DFT results

Task: estimate the r2SCAN+rVV10 result for C₁₅H₁₃BrO₃S in P2₁, No. 4.
Answer: energy separation ΔE to the next valence band 0.00 eV

Task: estimate the r2SCAN+rVV10 result for FeZr₆Br₁₄ (iron zirconium bromide) in Cmce, No. 64.
Answer: nearest-neighbour bond length d(Fe–Zr) 2.41 Å and nearest-neighbour bond length d(Zr–Br) 2.68 Å

Q: What does DFT-r2SCAN give for Pd₃AuAl₄ intermetallic in R3, No. 146?
A: The avg. Bader vol. (Pd) is 22.2 Å3, the avg. Bader vol. (Au) is 24.9 Å3 and the avg. Bader vol. (Al) is 6.7 Å3.

Q: What does r2SCAN+rVV10 shifted to the HSE06 gap give for C₉H₁₂N₂O in P2₁, No. 4?
A: The n(0) is 1.78, the high-frequency relative permittivity is 3.18, the index of refraction n for 589 nm light is 1.84, the Δn(λ → ∞) is 0.166, the birefringence at 589 nm is 0.186 and the V_d is 18.

Q: What does DFT-r2SCAN give for CeCu₅Sn intermetallic in Pnma, No. 62?
A: The N(E_F) is 0.39 per eV per atom.

Task: estimate the r2SCAN+rVV10 result for K₂TlInBr₄ (potassium thallium indium bromide) in P2/m, No. 10.
Answer: DOS effective mass m_d* of the conduction band 0.45 m_e, electron effective density of states (Nc) at room temperature 7.5e+18 per cm³, E_CB2 − E_CB1 0.49 eV, hole effective mass m_p* 4.1 m_e, density-of-states mass m_d* for holes 8.0 m_e and effective valence band density of states (300 K) 5.7e+20 per cm³

Q: What does DFT-r2SCAN give for La2Rh3PtP4 in P-4m2?
A: The elastic constant C11 is 244 GPa, the elastic constant C12 is 102 GPa, the elastic constant C13 is 123 GPa, the elastic constant C33 is 241 GPa, the elastic constant C44 is 85.7 GPa and the elastic constant C66 is 37.8 GPa.

Task: estimate the DFT-r2SCAN result for Pt₂ZrGa intermetallic in Cmcm, No. 63.
Answer: small-sphere absorption in water over the 400–700 nm range 10 μm²/μm³ and small-sphere absorption in water over the 700–1350 nm range 4.3 μm²/μm³

Task: estimate the r2SCAN+U result for PdCrO₂ delafossite.
Answer: average QTAIM charge of Pd 0.47 e, average QTAIM charge of Cr 1.86 e and average QTAIM charge of O -1.16 e

Q: What does r2SCAN+rVV10 give for C₂₃H₃₂O₆ in P1, No. 1?
A: The first-order pressure coefficient of the electronic gap is 15.5 meV/GPa, the theoretical band gap volume deformation potential is -0.22 eV, the theoretical hydrostatic deformation potential of the lowest direct gap (dE/d ln V) is -0.26 eV and the bulk modulus (K) is 14.0 GPa.

Task: estimate the DFT-r2SCAN result for NbCoAl in Amm2.
Answer: net spin moment 0.00 μ_B/atom

Q: What does r2SCAN+rVV10 give for C3H5ClCu2N4S in C2/c?
A: The size of the Cl NMR quadrupolar coupling C_Q is 6.08 MHz and the highest pure quadrupole resonance frequency of chlorine is 3.41 MHz.

Q: What does DFT-r2SCAN give for Mn₃Fe₂Ge₃ (manganese iron germanide) in P6₃/mcm, No. 193?
A: The bulk modulus B is 113 GPa.

Q: What does r2SCAN + spin-orbit coupling give for Sr₃ScRhO₆ (strontium scandium rhodium oxide) in R3̄c, No. 167?
A: The valence-band spin-splitting energy is 0.00 meV, the linear-in-k valence-band spin-splitting parameter is 0.00 eV Å, the spin splitting of the conduction band is 0.00 meV and the conduction-band spin-splitting constant α is 0.00 eV Å.

Task: estimate the r2SCAN+rVV10 result for C₁₀H₁₆CaCuO₁₀ in P1̄, No. 2.
Answer: rigidity modulus 8.5 GPa, Young's modulus 22.5 GPa, Poisson's ratio ν 0.33, crystallographic density D_x 1.88 g cm⁻³, bulk modulus (K) 19.9 GPa and universal anisotropic index 10

Task: estimate the DFT-r2SCAN result for NaLiInF5 in C2/c.
Answer: average QTAIM charge of Na 0.92 e, average QTAIM charge of Li 0.91 e, average QTAIM charge of In 2.20 e and average QTAIM charge of F -0.81 e